First-principles data

rhombohedral Be6NiZn (11-20) in R-3m, no. 166, 3.7 Å film | HSE06 | workfunction: 5.0 eV
monoclinic Ag4In5 (100) in C2/m, no. 12, 15.0 Å film | HISS | workfunction: 4.2 eV
monoclinic LaN3NbZr (010) in P21/m, no. 11, 9.9 Å film | HSE06 | workfunction: 3.1 eV
hexagonal CaCu6Y2 (10-10) in P6/mmm, no. 191, 6.3 Å film | PBEsol | workfunction: 3.8 eV